First-principles data

| Crystal | Space group | System | expt. | Method | Result |
|---|---|---|---|---|---|
| BaGe2PN5 | P212121 | - | - | HSE06 | calculated bandgap 3.83 eV |
| SrS2O6 | R-3 | - | - | HSE06 | calculated bandgap 6.89 eV |
| beta-V2O5 | P2_1/m | - | - | HSE06, without spin-orbit coupling | calculated band gap energy E_g of the photodiode material 2.89 eV |
| VO2(B) | C2/m | (100) surface | VO2 (P21/c): work function 4.81 eV | r²SCAN | work function 5.22 eV |
| MoPt2 | Immm | (010) surface | - | r²SCAN | work function 5.47 eV |
| PaNTe | P4/nmm | - | - | r²SCAN+D4 | incompressibility 49 GPa |
| NaLi3CuAgSb2 | Pmm2 | (110) surface | - | r²SCAN+rVV10 | surface energy per unit area 0.74 J/m2 |
| YMgGe | P-62m | - | - | r²SCAN, with independent particles | film k at 365 nm 2.97; Re(ñ) of the film at 365 nm 2.66 |